Within r2SCAN+rVV10, the band of the antisymmetric Si-Cl stretch of Cl bonded to Si (one mode per cell) at the reacting site after the step O-H* + Si(nPr)Cl3 → O-Si(nPr)Cl2* + HCl on amorphous SiO2 with 4.1 OH per nm² (1.5 nm² cell) (remark: one small patch, and a learned potential made the glass; the product may have lower forms) is found to have a ⟨d⟩ of the stretching bonds of 2.055 angstrom and a Cartesian interatomic force constant along the bond of 13.7 eV/Å².